First-principles data

* 3-atom Mo cluster on bare bixbyite In2O3(111), lowest form found, including any reaction with the surface: r2SCAN+rVV10 (remark: this method missed its lab check; it reacts with the surface, and a lower structure may well be missing) Eb = [n E_adatom/slab − E_cluster/slab − (n − 1) E_slab]/n 0.40 eV, energy per metal atom referenced to the bulk phase of the metal 1.35 eV, energy released per atom on forming the adsorbed cluster from free gas-phase atoms (positive if exothermic) 4.64 eV
* a 4-atom Sb cluster on graphene, lowest form found, unreacted with the surface: DFT (PBEsol) (remark: the same calculation in r2SCAN+rVV10 missed its lab check) Eb = [n E_adatom/slab − E_cluster/slab − (n − 1) E_slab]/n 2.61 eV, binding energy of one atom to the rest of the adsorbed cluster, relative to an isolated adatom (positive if bound) 4.31 eV, energy released per atom on forming the adsorbed cluster from free gas-phase atoms (positive if exothermic) 2.65 eV, fragmentation energy into adsorbed clusters of 2 and 2 atoms 3.42 eV
* 2-atom Pt nanocluster on ML h-BN, lowest form found, unreacted with the surface: r2SCAN+rVV10 (remark: this method missed its lab check) Eb = [n E_adatom/slab − E_cluster/slab − (n − 1) E_slab]/n 0.81 eV, binding energy of one atom to the rest of the adsorbed cluster, relative to an isolated adatom (positive if bound) 1.61 eV, energy per metal atom referenced to the bulk phase of the metal 3.60 eV, energy released per atom on forming the adsorbed cluster from free gas-phase atoms (positive if exothermic) 2.51 eV
* 2-atom Pd cluster on TiN(111) terminated by a complete NH layer at the positions of the next N layer, lowest form found, unreacted with the surface: r2SCAN+rVV10 (remark: this method missed its lab check; an idealized termination; the flat form isn't level) Eb = [n E_adatom/slab − E_cluster/slab − (n − 1) E_slab]/n 0.27 eV, binding energy of one atom to the rest of the adsorbed cluster, relative to an isolated adatom (positive if bound) 0.53 eV, energy released per atom on forming the adsorbed cluster from free gas-phase atoms (positive if exothermic) 1.77 eV